[r²SCAN] SrHgO2 (R-3m, no. 166): compression modulus = 63 GPa
[r2SCAN+U] ZnFeAl4O8 (F-43m, no. 216): compression modulus = 209 GPa
[GGA-PBEsol] Pa4TiMo (P6/mmm, no. 191): compression modulus = 135 GPa
[r2SCAN+rVV10] 2H-MoSe2: compression modulus = 48 GPa; vs experiment: bulk modulus = 45.7 GPa
[r2SCAN+rVV10] MgHf3S6 (C2/m, no. 12): compression modulus = 80 GPa
[r2SCAN+rVV10] Sc2SnSe4 (Cmcm, no. 63): compression modulus = 59 GPa
[r²SCAN] Na4BeN2 (R-3m, no. 166): compression modulus = 46 GPa
[r²SCAN] NaCaN4 (I4_1/amd, no. 141): compression modulus = 59 GPa
[r²SCAN] Zr2CuZn (Fm-3m, no. 225): compression modulus = 116 GPa
[r2SCAN+U] CsCuO (P2_1/c, no. 14): compression modulus = 26 GPa
[GGA-PBEsol] Be6Si5O12 (I-43m, no. 217): compression modulus = 166 GPa
[r2SCAN+rVV10] CuTe (P4/nmm, no. 129): compression modulus = 34 GPa
[r2SCAN+U+rVV10] V2O5 (P2_1/m, no. 11), NSP calculation: compression modulus = 58 GPa; vs experiment: V2O5 (Pmmn): bulk modulus = 50 GPa
[r2SCAN+U] NaGaMo3O8 (P6_3mc, no. 186): compression modulus = 156 GPa
[r2SCAN+U] CdV4O9 (P4/n, no. 85): compression modulus = 71 GPa
[r²SCAN] CuAuSe3S (P2_1/m, no. 11): compression modulus = 40 GPa
[GGA-PBEsol] Ta6Nb4O7 (P4/mmm, no. 123): compression modulus = 255 GPa
[GGA-PBEsol] ordered Hf0.5Ti0.5N (P6_3/mmc, no. 194): compression modulus = 287 GPa
[r²SCAN] WAs2 (C2/m, no. 12): compression modulus = 160 GPa
[r²SCAN] BaCaZn2O4 (Cm, no. 8): compression modulus = 107 GPa
[GGA-PBEsol] Y2Zr6N7 (Fm-3m): compression modulus = 214 GPa
[r²SCAN] LiScNiGa (F-43m): compression modulus = 98 GPa
[r2SCAN+rVV10] Sm2Hg2W3O12(SO4) (P1, no. 1): compression modulus = 35 GPa
[r2SCAN+rVV10] NaPS2 (Cc, no. 9): compression modulus = 23 GPa
[r2SCAN+rVV10] Ge3Se2S (P-3m1, no. 164): compression modulus = 33 GPa
[r2SCAN+rVV10] ordered Hg0.25Cd0.75Se (P6_3mc, no. 186): compression modulus = 54 GPa
[r²SCAN] MoSBr (F-43m, no. 216): compression modulus = 58 GPa
[r²SCAN] Ti2Co3Sn2 (R3m): compression modulus = 150 GPa
[r2SCAN+U] orthorhombic CuGeO3 (Pmma, no. 51): compression modulus = 52 GPa; vs experiment: bulk modulus = 39.5 GPa (orthorhombic, hydrostatic pressure medium, high-pressure X-ray diffraction)
[r2SCAN+rVV10] Ag2In2TeS3 (C2, no. 5): compression modulus = 55 GPa
[r²SCAN] Cu2CdO4 (I4_1/a, no. 88): compression modulus = 149 GPa
[r2SCAN+rVV10] Ga3Al6Sb5As4 (Imm2, no. 44): compression modulus = 65 GPa